First-principles data

Compound & Symmetry & Case & Functional & Remark & Result \\
\hline
Ti4Rh5Al & P4/mmm & (101) surface, 11.5 Å film & HSE06 & doubtful: it includes the strain energy of another functional's geometry & surface energy 2.25 J/m2 \\
Sn$_4$Si$_4$C$_5$Ge$_3$ & P1, no. 1 & Al incorporated on the Si sublattice ($\mathrm{Al_{Si}}$) (site 2 of 4), 1 of 8 replaced & HSE06 & - & density of states within about 0.4 eV of the Fermi level 0.049 states/eV per atom \\